First-principles data

When an O atom (neighbours Zn at 1.95 Å (which has 4 O), Zn at 2.03 Å (5 O), In at 2.11 Å (4 O), In at 2.23 Å (6 O); 3.04 Å from the defect) at an O vacancy (charge +1; the missing O was bonded to 2 In and 2 Zn; nearest metals In at 2.0 Å, Zn at 2.3 Å, Zn at 2.5 Å, In at 2.7 Å and Zn at 3.2 Å) in amorphous In-Zn oxide (In:Zn = 1:2) is calculated with r2SCAN (remark: not checked against measurements; a learned potential made the glass; it may ionize in a larger cell; this form is never the stable one in HSE06), the isotropic hyperfine interaction constant of the ¹⁷O nucleus is -49.4 MHz, the ¹⁷O hyperfine coupling A_xx (smallest-magnitude principal value) is -38.5 MHz, the ¹⁷O HFC tensor principal value of intermediate magnitude is -39.0 MHz and the largest-magnitude ¹⁷O A-tensor principal component is -70.7 MHz. When the reaction C2H5O* + H2O → EtOH + OH* at a full inhibitor layer of ethanol (bound by EtOH → C2H5O* + ½ H2; 4.7 per nm²) on bare Cu(111) surface (surface cell area 1.48 nm², p = 10 Pa) is calculated with transition-state theory on rev-vdW-DF2//r2SCAN+rVV10 (remark: r2SCAN+rVV10 missed its lab check on layers' densities and losses; includes a rearrangement of the surface), the activation energy of the reaction from the adsorbed state, from the local Arrhenius slope at 250 °C is 0.27 eV and the decadic logarithm of the rate coefficient in s⁻¹ for reaction out of the adsorbed state at 250 °C is 11.0.